Calculated properties

According to DFT (r2SCAN), trigonal AlScO₃ (aluminum scandium oxide) (P3m1) has a me* of 0.47 m_e.
According to GLLB-SC, KH2PO3S (Cm) (-0.5% biaxial strain in the (010) plane) has a me* of 0.52 m_e.
At the DFT (PBEsol) level, MgZnO2 (C2/m) (+3% biaxial strain in the (001) plane, other dimensions held) shows a me* of 0.24 m_e.
According to rev-vdW-DF2, monoclinic ruthenium tetroxide (C2/c) ((100)-plane biaxial strain: -1.5%) has a me* of 2.40 m_e.
At the PBE+D3(BJ) level, orthorhombic vanadium oxytrifluoride (Pnc2) ((100)-plane biaxial strain: +0.75%) (remark: doubtful) shows a me* of 5.44 m_e.
According to vdW-DF2, trigonal MgCd₄ZnS₆ (magnesium cadmium zinc sulfide) (P3m1) ((101̄0)-plane biaxial strain: -2.4%) has a me* of 0.17 m_e.
At the PBE+D3(BJ) level, SnPtS4 (C2/m) (-1.5% biaxial strain in the (001) plane) shows a me* of 0.39 m_e.
According to DFT (r2SCAN), Hf3ZrSe8 (Amm2) has a me* of 0.47 m_e.